First-principles data

[r2SCAN+rVV10] CHLiO2 in C2/c (remark: elastically unstable): elastic modulus c11 = 32.2 GPa, elastic modulus c12 = 4.9 GPa, elastic modulus c13 = 13.3 GPa, elastic modulus c22 = 33.8 GPa, elastic modulus c23 = 13.9 GPa, elastic modulus c33 = 24.7 GPa
[r2SCAN+U] K2Co(SeO4)2·2H2O in P-1: elastic modulus c24 = 7.7 GPa, elastic modulus c25 = -0.1 GPa, elastic modulus c26 = 0.2 GPa, elastic modulus c34 = 7.7 GPa, elastic modulus c35 = -1.1 GPa, elastic modulus c36 = -0.5 GPa
[DFT-r2SCAN] YPSe in P21/m: elastic modulus c46 = 2.8 GPa
[DFT-r2SCAN] Zr3Co4Ga2 in C2/m: elastic modulus c44 = 67.0 GPa, elastic modulus c55 = 41.1 GPa, elastic modulus c66 = 42.5 GPa, elastic modulus c15 = -15.2 GPa, elastic modulus c25 = 7.1 GPa, elastic modulus c35 = 10.4 GPa
[DFT-r2SCAN] Li2PdP2O7 in Imma: elastic modulus c11 = 41.4 GPa, elastic modulus c12 = 21.6 GPa, elastic modulus c13 = 21.6 GPa, elastic modulus c22 = 156 GPa, elastic modulus c23 = 12.2 GPa, elastic modulus c33 = 32.0 GPa
[DFT-r2SCAN] Ba2Ga2Ge in C2/m: elastic modulus c11 = 63.0 GPa, elastic modulus c12 = 20.8 GPa, elastic modulus c13 = 21.1 GPa, elastic modulus c22 = 68.2 GPa, elastic modulus c23 = 22.5 GPa, elastic modulus c33 = 55.7 GPa
[DFT-r2SCAN] neodymium orthotantalate in P2/c: elastic modulus c44 = 70.7 GPa, elastic modulus c55 = 71.9 GPa, elastic modulus c66 = 71.3 GPa, elastic modulus c15 = 18.5 GPa, elastic modulus c25 = -11.5 GPa, elastic modulus c35 = 9.3 GPa
[DFT-r2SCAN] Ti2NiPt in P4/mmm: elastic modulus c11 = 234 GPa, elastic modulus c12 = 158 GPa, elastic modulus c13 = 152 GPa, elastic modulus c33 = 299 GPa, elastic modulus c44 = 101 GPa, elastic modulus c66 = 109 GPa
[r2SCAN+rVV10] WP4O13 in P-1: elastic modulus c45 = -2.6 GPa, elastic modulus c46 = 0.7 GPa, elastic modulus c56 = -0.3 GPa
[DFT-r2SCAN] ScZr6Rh2 in C2/m: elastic modulus c44 = 42.5 GPa, elastic modulus c55 = 45.5 GPa, elastic modulus c66 = 51.9 GPa, elastic modulus c15 = -5.4 GPa, elastic modulus c25 = -8.3 GPa, elastic modulus c35 = 7.7 GPa
[DFT-r2SCAN] La2ScRh4Si3 in P-4m2: elastic modulus c11 = 203 GPa, elastic modulus c12 = 111 GPa, elastic modulus c13 = 108 GPa, elastic modulus c33 = 182 GPa, elastic modulus c44 = 48.3 GPa, elastic modulus c66 = 71.7 GPa
[DFT-r2SCAN] PdZn3 in Pmmn: elastic modulus c44 = 22.4 GPa, elastic modulus c55 = 52.9 GPa, elastic modulus c66 = 32.0 GPa
[DFT-r2SCAN] AgSbO3 in C2/m: elastic modulus c46 = -1.4 GPa
[DFT-r2SCAN] Sr2PtGa4Sn2 in I4/mmm (remark: elastically unstable): elastic modulus c11 = 64.2 GPa, elastic modulus c12 = 66.9 GPa, elastic modulus c13 = 45.0 GPa, elastic modulus c33 = 104 GPa, elastic modulus c44 = 18.6 GPa, elastic modulus c66 = 28.0 GPa
[DFT-r2SCAN] YCuGa2Al in I-4m2: elastic modulus c11 = 171 GPa, elastic modulus c12 = 51.8 GPa, elastic modulus c13 = 57.3 GPa, elastic modulus c33 = 195 GPa, elastic modulus c44 = 70.1 GPa, elastic modulus c66 = 58.2 GPa
[DFT-r2SCAN] La2Mg4RuCu in Amm2: elastic modulus c11 = 69.4 GPa, elastic modulus c12 = 47.7 GPa, elastic modulus c13 = 29.0 GPa, elastic modulus c22 = 73.7 GPa, elastic modulus c23 = 29.2 GPa, elastic modulus c33 = 83.5 GPa
[r2SCAN+U] Ca3MgFe2(CO3)6 in P-1: elastic modulus c24 = 18.4 GPa, elastic modulus c25 = 11.5 GPa, elastic modulus c26 = 4.5 GPa, elastic modulus c34 = -0.4 GPa, elastic modulus c35 = 1.4 GPa, elastic modulus c36 = -0.6 GPa
[DFT-r2SCAN] SrCdBiH in P4/nmm: elastic modulus c11 = 86.5 GPa, elastic modulus c12 = 15.6 GPa, elastic modulus c13 = 23.6 GPa, elastic modulus c33 = 42.3 GPa, elastic modulus c44 = 20.7 GPa, elastic modulus c66 = 15.3 GPa
[DFT-r2SCAN] Ag3(NO3)2(N3) in Cmc21: elastic modulus c11 = 71.5 GPa, elastic modulus c12 = 25.4 GPa, elastic modulus c13 = 39.0 GPa, elastic modulus c22 = 33.2 GPa, elastic modulus c23 = 36.4 GPa, elastic modulus c33 = 76.8 GPa
[DFT-r2SCAN] SrAg2Al5 in Immm: elastic modulus c44 = 43.6 GPa, elastic modulus c55 = 40.0 GPa, elastic modulus c66 = 47.9 GPa
[DFT-r2SCAN] FeNiSi2 in Cm: elastic modulus c46 = -1.8 GPa
[r2SCAN+rVV10] C14H10BrNO2 in Cc: elastic modulus c46 = 3.2 GPa
[DFT-r2SCAN] Mg5Ag5Zn2 in R-3m: elastic modulus c11 = 122 GPa, elastic modulus c12 = 59.4 GPa, elastic modulus c13 = 34.4 GPa, elastic modulus c33 = 133 GPa, elastic modulus c44 = 17.4 GPa, elastic modulus c14 = 9.3 GPa
[DFT-r2SCAN] La2YS3 in P-3m1: elastic modulus c11 = 142 GPa, elastic modulus c12 = 44.6 GPa, elastic modulus c13 = 75.4 GPa, elastic modulus c33 = 120 GPa, elastic modulus c44 = 70.5 GPa, elastic modulus c14 = 31.6 GPa